{"formula": "Ta2NbCN2", "sg": "Cm, monoclinic", "case": "W at the Ta position (site 2 of 4), 1/12 substitution", "xc": "DFT (PBEsol)", "density of states N(E) averaged over approximately EF ± 0.4 eV [states/eV per atom]": 0.377}
{"formula": "double perovskite Sr2AlTaO6", "sg": "Fm-3m, cubic", "case": "Re at the Ta position, 1/4 substitution", "xc": "r2SCAN meta-GGA", "total spin magnetic moment of the cell [Bohr magnetons]": 2, "maximum site-projected spin moment [Bohr magnetons]": 1.569}
{"formula": "SrCuO4", "sg": "P-1", "xc": "DFT (PBEsol)", "remark": "doubtful", "directionally averaged hole effective mass (harmonic mean) [m_0]": 3.032}
{"formula": "Ca4Zn3Sn", "sg": "R-3m, rhombohedral", "xc": "DFT (PBEsol)", "volume [A^3/atom]": 24.5}
{"formula": "Ba2N2F", "sg": "C2/c", "case": "(010) surface, 6.2 Å film", "xc": "r2SCAN meta-GGA", "density of states N(E) averaged over approximately EF ± 0.2 eV [states/eV per atom]": 0.583}
{"formula": "Nb3W2Mo", "sg": "P4mm, tetragonal", "case": "(110) face, 4.5-Å-thick slab", "xc": "HSE06 hybrid DFT", "density of states N(E) averaged over approximately EF ± 0.2 eV [states/eV per atom]": 0.997}
{"formula": "La3Au2Si4", "sg": "C2/m, monoclinic", "case": "(001) face, 8.3-Å-thick slab", "xc": "PET-OMAD-S (machine-learned potential)", "specific surface energy [J/m²]": 0.84}
{"formula": "Fe2CoGaC", "sg": "P2/m, monoclinic", "xc": "GAM", "density of states N(E) averaged over approximately EF ± 0.4 eV [states/eV per atom]": 0.848, "DOS spin polarization near EF [%]": -53.55, "maximum site-projected spin moment [Bohr magnetons]": 2.191}
{"formula": "Ir3B2", "sg": "Fdd2, orthorhombic", "case": "(010) face, 12.0-Å-thick slab", "xc": "HSE06 hybrid DFT", "calculated band-gap energy [eV]": 0.00}
{"formula": "NbPtGe", "sg": "P21/m, monoclinic", "case": "neutral Nb vacancy defect (next to 5 Ge and 5 Pt), 36-atom supercell, referenced to the pure elements", "xc": "MS0", "remark": "doubtful: it includes the strain energy of another functional's geometry", "energy of formation [eV]": 1.10}
{"formula": "Mg7Zn2Al2", "sg": "C2/m, monoclinic", "xc": "DFT (PBEsol)", "frequency of the lowest Γ-point optical mode (negative values denote imaginary frequencies) [1/cm]": 68.50}
{"formula": "CuF3", "sg": "P6322, hexagonal", "case": "neutral O at an interstitial site, 24-atom host supercell", "xc": "DFT (PBEsol)", "maximum site-projected spin moment [Bohr magnetons]": 0.793}
{"formula": "A15 Mo3Ge", "sg": "Pm-3n", "case": "Pt substituting for Mo, 1 in 24", "xc": "r2SCAN meta-GGA", "density of states N(E) averaged over approximately EF ± 0.4 eV [states/eV per atom]": 0.535}
{"formula": "PoSe3", "sg": "Im-3m, cubic", "xc": "WC", "density of states N(E) averaged over approximately EF ± 0.4 eV [states/eV per atom]": 0.617, "highest Γ-point phonon frequency of the simulation cell [1/cm]": 163.2}
{"formula": "cotunnite HfO2", "sg": "Pnma", "case": "Se substituting for O (3-fold site), 1 in 16", "xc": "rMS-RPBEl", "calculated max. energy gap near EF [eV]": 3.021, "calculated energy gap between occupied and unoccupied states [eV]": 3.021, "measured": "undoped HfO2 (phase not stated): band gap 5.8 eV (approximate)"}
{"formula": "SnSi7C2", "sg": "Cm, monoclinic", "xc": "r2SCAN meta-GGA", "unit-cell parameter a [Å]": 11.99, "b-axis length [Å]": 3.625, "length of lattice vector c [Å]": 8.908}
{"formula": "WPt2Cu", "sg": "Cmmm, orthorhombic", "xc": "optPBE-vdW", "volume [A^3/atom]": 14.9}
{"formula": "Y8GaSe4S3", "sg": "R-3m, rhombohedral", "case": "I at the Se position (site 2 of 2), 1/8 substitution", "xc": "r2SCAN+SOC", "remark": "doubtful: it includes the strain energy of another functional's geometry", "substitution energy E_sub [eV]": 2.38}
{"formula": "Ti8CoNi3", "sg": "C2/m, monoclinic", "xc": "EAM (force field)", "volume [A^3/atom]": 15.4}
{"formula": "Sr2CoOsO6", "sg": "I4/m, tetragonal", "xc": "r2SCAN meta-GGA", "unit-cell parameter a [Å]": 5.496, "length of lattice vector c [Å]": 8.021, "density [g cm⁻³]": 7.133, "mean NN distance [Å]": 2.074, "shortest nearest-neighbor distance [Å]": 1.929, "measured": "a = 5.548, c = 7.956 Å (double perovskite)"}
{"formula": "TiRu6Al5", "sg": "Cmmm", "case": "(010) surface, 6.3 Å film", "xc": "HSE06 hybrid DFT", "density of states N(E) averaged over approximately EF ± 0.2 eV [states/eV per atom]": 0.426}
{"formula": "MgPt3", "sg": "Pm-3m", "xc": "HSEsol", "density of states N(E) averaged over approximately EF ± 0.4 eV [states/eV per atom]": 0.626}
{"formula": "zincblende ZnTe", "case": "vanadium at the Zn position, 1/16 substitution", "xc": "PBEsol+DMFT", "largest lasting magnetic moment of any d shell in the paramagnetic regime [Bohr magnetons]": 2.952, "largest instantaneous d-electron local moment [Bohr magnetons]": 3.075}
{"formula": "CsMgTlTe2", "sg": "C2/m, monoclinic", "case": "(010) face, 7.0-Å-thick slab", "xc": "HSEsol", "ionization energy [eV]": 4.46}